DFT results

Crystal & Space group & System & Theory & Remark & Maximum zone-center phonon frequency (no LO-TO splitting) [cm-1] \\
\hline
rhombohedral AgNb2C & R-3m & - & DFT (LDA) & without LO-TO splitting & 689 \\
orthorhombic AlPd2Mg2 & Immm & under uniaxial strain of +1.5% in the [001] direction & DFT-HSE06 & without LO-TO splitting & 375 \\
tetragonal Bi4AuIn3 & I-42m & with the lattice vectors of In3AuSb4 & DFT-r2SCAN & without LO-TO splitting & 167 \\
La2Zr2O7 & C2/m & - & DFT-r2SCAN & without LO-TO splitting & 776 \\
hexagonal MgLiP & P63mc & - & PET-OMat-S (machine-learned potential) & without LO-TO splitting & 357 \\
orthorhombic ZnCd2MgTe4 & Pmm2 & - & PET-MAD-S 1.6+D3(BJ) (machine-learned potential) & without LO-TO splitting & 263 \\
cubic CaNaRb2F6 & Fm-3m & at 6 GPa & DFT-PBEsol & without LO-TO splitting & 486 \\
orthorhombic AgIrPt2 & Pmmm & - & DFT-PBEsol & without LO-TO splitting & 196 \\
InGa4P2As3 & R3m & at 2 GPa & PET-OMAD-S (machine-learned potential) & without LO-TO splitting & 373 \\
HfAgNiAl & P63mc & - & MACE-MPA-0 (machine-learned potential) & without LO-TO splitting & 306 \\
Sn2ZrF8 & C2/m & -2.4% biaxial strain in the (001) plane & rVV10 & without LO-TO splitting & 574 \\
tetragonal RhPtB2 & I-4m2 & - & DFT-HSE06 & without LO-TO splitting & 806 \\
L12 Ni3Pt & - & - & MEAM (force field) & without LO-TO splitting & 277 \\
CaCdBr2 & R-3m & - & PET-OMat-S (machine-learned potential) & doubtful: it relaxed to a cell whose proportions differ from the given one's by over 8%; without LO-TO splitting & 227 \\
orthorhombic NiCuBa2Ge6 & Amm2 & at 4 GPa & DFT-r2SCAN & without LO-TO splitting & 227 \\
orthorhombic VTi2Si3 & Amm2 & ε_biax = -1.6% in the (100) plane & DFT-PBEsol & without LO-TO splitting & 416 \\